Simulation summary

When Co in the fcc-Cu Σ9(111)/(-1-15)[1-10] asymmetric tilt GB (one Cu atom replaced by solute per 1.00 nm² of GB, 3.6 Å from the boundary plane) is calculated with r2SCAN (remark: this method missed its lab check), the segregation energy from a substitutional site in bulk Cu (negative if bound) is 0.01 eV.